DFT results

With r2SCAN, we obtain for tetragonal Ga4CuBa4 [#137] an absolute value of eQV_zz/h at the copper nucleus of 40.2 MHz, a highest ν_NQR(Cu) of 20.1 MHz, a gallium electric field gradient (Vzz) of -3.10 ×10²¹ V/m², a Ga-site field-gradient asymmetry parameter of 0.22, an absolute value of eQV_zz/h at the gallium nucleus of 12.8 MHz and a highest ν_NQR(Ga) of 6.45 MHz.
With r2SCAN+rVV10, we obtain for hexagonal MoMnSe4 [#187] a largest on-site spin moment (sphere-integrated) of 2.99 μB.